{"formula": "tetragonal KLaSn2O6", "sg": "No. 123", "case": "under biaxial strain of +1.6% in the (100) plane", "xc": "DFT (PBEsol)", "calculated minimum direct band gap [eV]": 1.715}
{"formula": "monoclinic ordered Sn0.75Ge0.25O", "sg": "No. 12", "case": "external pressure of 3 GPa", "xc": "PBE0@PBE", "calculated minimum direct band gap [eV]": 3.255}